Computed values

With HSE06 hybrid DFT, we obtain for Mo$_2$NiSi$_2$ (P4/mbm, no. 127) a DOS near E$_F$ (about ±0.2 eV) of 0.306 states/eV per atom, an arithmetic mean of the Voigt and Reuss shear moduli of 105.1 GPa, a Hill-averaged Young's modulus of 275.5 GPa, an elastic constant C$_{11}$ of 367.4 GPa, an elastic constant C$_{12}$ of 152.2 GPa and an elastic constant C$_{13}$ of 209.0 GPa.
Calculations on NbPt$_3$ (Pm-3m, no. 221) with DFT (PBEsol) yield a DOS near E$_F$ (about ±0.2 eV) of 1.341 states/eV per atom, an avg. Fermi velocity v$_F$ of 2.552 10⁵ m/s, an arithmetic mean of the Voigt and Reuss shear moduli of 89.65 GPa, a Hill-averaged Young's modulus of 242.9 GPa, an elastic constant C$_{11}$ of 383.3 GPa and an elastic constant C$_{12}$ of 226.6 GPa.